Computed values

Compound, System, Functional, Result
the gas-phase abstraction Zn(CH3)2 + O → Zn(CH2)(CH3) + OH, -, ωB97X-D3(BJ), "activation entropy at 298 K and 1 bar (from separated reactants, triplet path) -96.2 J/(mol K); zero-point contribution to the activation enthalpy (from separated reactants, triplet path) -16.8 kJ/mol"
the gas-phase reaction HfCp2Cl2 + SiH(OSiH3)3 → HfHCpCl2 + Si(OSiH3)3(cyclo[CHCHCHCHCH]), second reactant: a molecular model of a hydride; surface modeled: silica, ωB97X-D3(BJ), "activation entropy at 298 K and 1 bar (from separated reactants, singlet path) -216.9 J/(mol K); zero-point contribution to the activation enthalpy (from separated reactants, singlet path) 0.4 kJ/mol"
homogeneous gas-phase protolytic reaction between SiBr4 and HN(CH3)2 producing SiBr3N(CH3)2 and HBr, -, ωB97X-D3(BJ), "activation entropy at 298 K and 1 bar (from separated reactants, singlet path) -171.2 J/(mol K); zero-point contribution to the activation enthalpy (from separated reactants, singlet path) 5.6 kJ/mol"
homogeneous gas-phase protolytic reaction between In(CH3O)(CH3)2 and CH3OH producing In(CH3O)2(CH3) and CH4, -, ωB97X-D3(BJ), "activation entropy at 298 K and 1 bar (from separated reactants, singlet path) -167.8 J/(mol K); zero-point contribution to the activation enthalpy (from separated reactants, singlet path) -6.7 kJ/mol"